{"formula": "WNb3S4Se2Te2", "sg": "P3m1, trigonal", "xc": "rev-vdW-DF2", "volume [Å³/atom]": 21.2}
{"formula": "WMo3Se3Te5", "sg": "P3m1, trigonal", "case": "(0001) biaxial strain, ε_∥ = +3%, ε_⊥ = 0", "xc": "rev-vdW-DF2", "remark": "doubtful", "energy relative to the unstrained cell [meV/atom]": 21.25}